Simulation summary

At the PBE0-D3(BJ)//ωB97X-D3(BJ) level, the gas-phase dissociative ionization e⁻ + SiH2(OSiH3) → SiH(OSiH3)⁺ + H + 2 e⁻ (remark: not checked against measurements) shows a thermochemical threshold at 0 K of 10.75 eV.
At the PBE0-D3(BJ)//ωB97X-D3(BJ) level, the gas-phase dissociative electron attachment e⁻ + SiHMe2 → SiMe2⁻ + H (remark: not checked against measurements) shows a thermochemical threshold at 0 K of 2.34 eV.
At the B2GP-PLYP-D3(BJ)//ωB97X-D3(BJ) level, the gas-phase dissociative ionization e⁻ + Ir(allyl)(CO)2 → Ir(CO)2⁺ + allyl + 2 e⁻ (remark: not checked against measurements; a ground state's spin is unsure) shows a thermochemical threshold at 0 K of 12.19 eV.
At the r²SCAN-D4//ωB97X-D3(BJ) level, the gas-phase dissociative ionization e⁻ + AlCl2(SMe) → AlCl2 + SMe⁺ + 2 e⁻ (remark: not checked against measurements) shows a thermochemical threshold at 0 K of 12.69 eV.